Calculated properties

Al₂GaInO₆ [Cm] by HSE06 → calculated width of the largest electronic gap close to E_F 4.193 eV, calculated energy gap between occupied and unoccupied states 4.193 eV
molybdenum sulfoselenide, 2D sheet by rSCAN → electron affinity χ 3.9 eV
MoTaCN [P3m1] by PBE → DOS near E_F (about ±0.4 eV) 0.343 states/eV per atom
BiMnSbTe₄ [R3m], 2D sheet, 2-layer by LDA (remark: doubtful) → E_vac − E_VBM 4.6 eV